1. trigonal cesium sodium mercury fluoride (CsNaHgF6) (P312): r²SCAN-L DOS near EF (about ±0.4 eV) 0.621 states/eV per atom
2. tetragonal intermetallic Nb6WRh(100) surface (I4/mmm), 6.8 Å film: HSE12 workfunction 4.49 eV
3. rhombohedral vanadium molybdenum silicide (V3Mo3Si2) (R32), (10-10) slab, 9.7 Å film: vdW-DF3-opt2 workfunction 4.42 eV
4. tetragonal ordered PbS0.5Se0.25Te0.25 (P4mm), iodine-for-tellurium substitution, 1 in 4: r²SCAN unit-cell parameter a 4.382 Å, unit cell dimension c 12.56 Å, average distance from the dopant site to its 6 nearest neighbors 3.310 Å, per-atom volume change ΔV/V0 0.896 %